Q: What does PBEsol ΔSCF on r²SCAN+rVV10 geometries give for a Cl atom (bonded to Mo, and to Ir of the surface; Cl-Mo 2.57 Å, Cl-surface Ir 2.38 Å; one of 2 alike) of intact adsorbed MoOCl4 on bare Ir(111) surface (coverage 0.98 per nm²) (remark: not checked against measurements; partly dissociated, with a bond stretched by over 18%; at best metastable, as a reacted form is lower)?
A: The core-level Cl 2p3/2 binding-energy shift (relative to Cl bonded to Mo in gaseous MoOCl4, after adding the adsorbate-free surface's work function) is -2.01 eV.

Q: What does r²SCAN ΔSCF on r²SCAN+rVV10 geometries give for a Cl atom (in Cl2OW; bonded to W; one of 2 alike) of reacted WOCl4 (split into Cl2OW (on Si) and 2 × Cl (on Si)) on p(2×2) asymmetric-dimer reconstruction of clean Si(100) (coverage 0.85 per nm²) (remark: not checked against measurements; other products may be lower; less sure, as electrons probably drifted into a level that the hole pulls down)?
A: The core-level Cl 2p3/2 binding-energy shift (relative to Cl bonded to W in gaseous WOCl4) is -1.58 eV and the final-state (screening) part of the Cl 2p3/2 shift (relative to Cl bonded to W in gaseous WOCl4) is -1.79 eV.

Task: estimate the HSE06 ΔSCF on r²SCAN+rVV10 geometries result for a Cl atom (in CH3AlCl; bonded to Al; accepting an H bond from O) of the adsorbed product of the step O-H* + AlMe2Cl → O-AlMeCl* + CH4 on (101) surface of α-cristobalite SiO$_2$ with a single-silanol density of 4.9 nm⁻² (coverage 0.61 per nm²) (remark: not checked against measurements; the product may have lower forms).
Answer: core-level Cl 2p3/2 binding-energy shift (relative to Cl bonded to Al in gaseous AlMe2Cl) -0.48 eV

Q: What does RPBE ΔSCF on r²SCAN+rVV10 geometries give for a Cl atom (in Cl4Mo; bonded to Mo, and to Ti of the surface; one of 4 alike) of the adsorbed product of the step MoCl5 → MoCl4* + Cl* on bare TiN(100) (coverage 0.86 per nm²) (remark: not checked against measurements; the product may have lower forms)?
A: The core-level Cl 2p3/2 binding-energy shift (relative to Cl bonded to H in gaseous HCl, after adding the adsorbate-free surface's work function) is -5.86 eV.

Task: estimate the HSE06 ΔSCF on r²SCAN+rVV10 geometries result for a Cl atom (bonded to Hf, and to Ga of the surface) of intact adsorbed HfCl4 on clean amorphous InGaZnO$_4$ (coverage 0.86 per nm²) (remark: not checked against measurements; one small patch, and a learned potential made the glass).
Answer: core-level Cl 2p3/2 binding-energy shift (relative to Cl bonded to Hf in gaseous HfCl4) -1.36 eV

Q: What does r²SCAN ΔSCF on r²SCAN+rVV10 geometries give for a Cl atom (bonded to Mo, and to Ru of the surface; one of 2 alike) of intact adsorbed MoCl5 on bare Ru(0001) surface (coverage 0.99 per nm²) (remark: not checked against measurements)?
A: The core-level Cl 2p3/2 binding-energy shift (relative to Cl bonded to H in gaseous HCl, after adding the adsorbate-free surface's work function) is -3.70 eV, the initial-state part of the Cl 2p3/2 shift (relative to Cl bonded to H in gaseous HCl, after adding the adsorbate-free surface's work function) is 0.64 eV and the final-state (screening) part of the Cl 2p3/2 shift (relative to Cl bonded to H in gaseous HCl, after adding the adsorbate-free surface's work function) is -4.34 eV.

Q: What does HSE06 ΔSCF on r²SCAN+rVV10 geometries give for a Cl atom (no bond to the surface; accepting 3 H bonds from O) of reacted HCl (split into Cl (with no bond to the surface) and H (on O)) on hydroxylated α-Al$_2$O$_3$(0001) slab carrying 15.3 bridging OH groups per square nanometer of surface (coverage 0.73 per nm²) (remark: not checked against measurements; other products may be lower)?
A: The core-level Cl 2p3/2 binding-energy shift (relative to Cl bonded to H in gaseous HCl) is -5.62 eV.

Q: What does r²SCAN ΔSCF on r²SCAN+rVV10 geometries give for a Cl atom (bonded to 3 Co of the surface; one of 2 alike) of reacted MoOCl4 (split into Cl2MoO (on Co) and 2 × Cl (on Co)) on bare Co(0001) (coverage 1.19 per nm²) (remark: not checked against measurements; other products may be lower)?
A: The core-level Cl 2p3/2 binding-energy shift (relative to Cl bonded to Mo in gaseous MoOCl4, after adding the adsorbate-free surface's work function) is -2.19 eV, the initial-state part of the Cl 2p3/2 shift (relative to Cl bonded to Mo in gaseous MoOCl4, after adding the adsorbate-free surface's work function) is 0.20 eV and the final-state (screening) part of the Cl 2p3/2 shift (relative to Cl bonded to Mo in gaseous MoOCl4, after adding the adsorbate-free surface's work function) is -2.39 eV.

Q: What does r²SCAN ΔSCF on r²SCAN+rVV10 geometries give for a Cl atom (in Cl4W; bonded to W, and to 2 Mo of the surface) of the adsorbed product of the step WCl5 → WCl4* + Cl* on bare Mo(110) surface (coverage 0.89 per nm²) (remark: not checked against measurements; the product may have lower forms)?
A: The core-level Cl 2p3/2 binding-energy shift (relative to Cl bonded to H in gaseous HCl, after adding the adsorbate-free surface's work function) is -3.53 eV, the initial-state part of the Cl 2p3/2 shift (relative to Cl bonded to H in gaseous HCl, after adding the adsorbate-free surface's work function) is 0.75 eV and the final-state (screening) part of the Cl 2p3/2 shift (relative to Cl bonded to H in gaseous HCl, after adding the adsorbate-free surface's work function) is -4.28 eV.

Task: estimate the HSE06 ΔSCF on r²SCAN+rVV10 geometries result for a Cl atom (in Cl4Mo; bonded to Mo, and to Hf of the surface; Cl-Mo 2.50 Å, Cl-surface Hf 2.68 Å; one of 2 alike) of the adsorbed product of the step O-H* + MoCl5 → O-MoCl4* + HCl on monoclinic HfO$_2$(-111) hydroxylated to 2.3 bridged and 2.3 terminal OH groups/nm² (coverage 0.76 per nm²) (remark: not checked against measurements; the product may have lower forms).
Answer: core-level Cl 2p3/2 binding-energy shift (relative to Cl bonded to H in gaseous HCl) -3.62 eV

Task: estimate the r²SCAN ΔSCF on r²SCAN+rVV10 geometries result for a Cl atom (in AlCl2; bonded to Al) of reacted AlCl3 (split into AlCl2 (on Rh) and Cl (on Rh)) on bare Rh(111) surface (coverage 1.01 per nm²) (remark: not checked against measurements; other products may be lower).
Answer: core-level Cl 2p3/2 binding-energy shift (relative to Cl bonded to Al in gaseous AlCl3, after adding the adsorbate-free surface's work function) -2.85 eV, initial-state part of the Cl 2p3/2 shift (relative to Cl bonded to Al in gaseous AlCl3, after adding the adsorbate-free surface's work function) -0.74 eV and final-state (screening) part of the Cl 2p3/2 shift (relative to Cl bonded to Al in gaseous AlCl3, after adding the adsorbate-free surface's work function) -2.11 eV

Task: estimate the RPBE ΔSCF on r²SCAN+rVV10 geometries result for a Cl atom (bonded to Al of the surface) of reacted HCl (split into Cl (on Al) and H (on Al)) on bare Al(111) surface (coverage 0.91 per nm²) (remark: not checked against measurements; other products may be lower).
Answer: core-level Cl 2p3/2 binding-energy shift (relative to Cl bonded to H in gaseous HCl, after adding the adsorbate-free surface's work function) -5.30 eV

Task: estimate the RPBE ΔSCF on r²SCAN+rVV10 geometries result for a Cl atom (bonded to Mo, and to Al of the surface; one of 2 alike) of intact adsorbed MoO2Cl2 on bare (110) face of NiAl (coverage 1.08 per nm²) (remark: not checked against measurements).
Answer: core-level Cl 2p3/2 binding-energy shift (relative to Cl bonded to Mo in gaseous MoO2Cl2, after adding the adsorbate-free surface's work function) -3.28 eV

Task: estimate the r²SCAN ΔSCF on r²SCAN+rVV10 geometries result for a Cl atom (bonded to Si, and to Cu of the surface) of intact adsorbed SiMe3Cl on bare Cu(111) surface (coverage 1.14 per nm²) (remark: not checked against measurements; the hole is probably overscreened in this small cell).
Answer: core-level Cl 2p3/2 binding-energy shift (relative to Cl bonded to Si in gaseous SiMe3Cl, after adding the adsorbate-free surface's work function) -0.78 eV and final-state (screening) part of the Cl 2p3/2 shift (relative to Cl bonded to Si in gaseous SiMe3Cl, after adding the adsorbate-free surface's work function) -2.25 eV

Q: What does r²SCAN ΔSCF on r²SCAN+rVV10 geometries give for a Cl atom (in AlCl2; bonded to Al) of reacted AlCl3 (split into AlCl2 (on Ru) and Cl (on Al and Ru)) on bare (110) face of RuAl (coverage 1.00 per nm²) (remark: not checked against measurements; other products may be lower)?
A: The core-level Cl 2p3/2 binding-energy shift (relative to Cl bonded to Al in gaseous AlCl3, after adding the adsorbate-free surface's work function) is -3.24 eV, the initial-state part of the Cl 2p3/2 shift (relative to Cl bonded to Al in gaseous AlCl3, after adding the adsorbate-free surface's work function) is -1.03 eV and the final-state (screening) part of the Cl 2p3/2 shift (relative to Cl bonded to Al in gaseous AlCl3, after adding the adsorbate-free surface's work function) is -2.21 eV.

Task: estimate the r²SCAN ΔSCF on r²SCAN+rVV10 geometries result for a Cl atom (in BCl; bonded to B) of reacted BCl3 (split into BCl (on O) and 2 × Cl (on Zn)) on hydroxylated wurtzite ZnO(0001), with 5.6 bridging OH per nm² (coverage 0.92 per nm²) (remark: not checked against measurements; the slab has an unscreened polarization field; other products may be lower).
Answer: core-level Cl 2p3/2 binding-energy shift (relative to Cl bonded to B in gaseous BCl3) -3.83 eV, initial-state part of the Cl 2p3/2 shift (relative to Cl bonded to B in gaseous BCl3) -2.81 eV and final-state (screening) part of the Cl 2p3/2 shift (relative to Cl bonded to B in gaseous BCl3) -1.02 eV

Task: estimate the RPBE ΔSCF on r²SCAN+rVV10 geometries result for a Cl atom (bonded to 3 W of the surface) of reacted SiMe3Cl (split into C3H9Si (on W) and Cl (on W)) on bare W(110) surface (coverage 0.88 per nm²) (remark: not checked against measurements; other products may be lower).
Answer: core-level Cl 2p3/2 binding-energy shift (relative to Cl bonded to Si in gaseous SiMe3Cl, after adding the adsorbate-free surface's work function) -0.90 eV

Q: What does PBEsol ΔSCF on r²SCAN+rVV10 geometries give for a Cl atom (in Cl2Hf; bonded to Hf) of reacted HfCl4 (split into Cl2Hf (on N and Si) and 2 × Cl (on Si)) on bare β-Si$_3$N$_4$ (10-10) surface (coverage 0.76 per nm²) (remark: not checked against measurements; other products may be lower)?
A: The core-level Cl 2p3/2 binding-energy shift (relative to Cl bonded to Hf in gaseous HfCl4) is -1.07 eV.

Task: estimate the RPBE ΔSCF on r²SCAN+rVV10 geometries result for a Cl atom (in Cl2Si; bonded to Si; one of 2 alike) of reacted SiCl4 (split into Cl2Si (on Co) and 2 × Cl (on Co and Si)) on clean Si-Co-Si trilayer-terminated CoSi$_2$(111) (coverage 0.91 per nm²) (remark: not checked against measurements; other products may be lower).
Answer: core-level Cl 2p3/2 binding-energy shift (relative to Cl bonded to Si in gaseous SiCl4, after adding the adsorbate-free surface's work function) -2.33 eV

Q: What does HSE06 ΔSCF on r²SCAN+rVV10 geometries give for a Cl atom (in Cl3Hf; bonded to Hf) of the adsorbed product of the step HfCl4 → HfCl3* + Cl* on hexagonal La$_2$O$_3$ with a bare (0001) surface (coverage 0.83 per nm²) (remark: not checked against measurements; the product may have lower forms; a little less sure, as it converged slowly)?
A: The core-level Cl 2p3/2 binding-energy shift (relative to Cl bonded to Hf in gaseous HfCl4) is -3.36 eV.